DFT results

Ir(C2H4)2Cp adsorbed on Ir(211) by rev-vdW-DF2 (remark: some starts fell apart, so it may be short-lived) → nearest-neighbor distance from adsorbate Ir to surface Ir 2.60 Å, minimum adsorbate–surface C–Ir distance 2.12 Å, maximum Ir-C bond length within the adsorbate 2.24 Å, longest C–C bond in the adsorbed species 1.52 Å, internal C-H bond length of the adsorbate 1.16 Å